First-principles data

* α-cristobalite SiO2(101) with 2.4 OSiMe3 and 2.4 OH per nm², surface O atom (bonded to Si, and to Si of the adsorbate; 3.3 Å below the adsorbate-free surface's top heavy atom) beside the adsorbed product of the step O-H* + SiMe3(NMe2) → O-SiMe3* + HNMe2, coverage 0.61 per nm²: r²SCAN+rVV10 (remark: one of several forms of this termination; the product may have lower forms) d_O-Si 1.60 Å, O(surface)-Si(adsorbate) bond distance 1.66 Å